Simulation summary

Formula	Space group	Functional	Result
InPtRh2	I4/mmm, No. 139	HSE06 hybrid DFT	density of states within about 0.2 eV of the Fermi level 0.962 states/eV per atom; mean Fermi velocity 2.963 10⁵ m/s
CoW3	Pm-3n, No. 223	HSE12s	net moment 0.74 μB per atom